Calculated properties

According to DFT-r2SCAN, rhodium substituting for zirconium (Rh(Zr)) in monoclinic zirconium dioxide (space group #14) (charge -3, atom: Rh with 4 O at 1.99 to 2.09 Å and 1 Zr at 2.72 Å, part of the defect) has a net Bader charge on Rh in the ground state of 0.64 e.